SrAgAsO4 (Cmcm); optB88-vdW; electron effective mass 0.34 m_e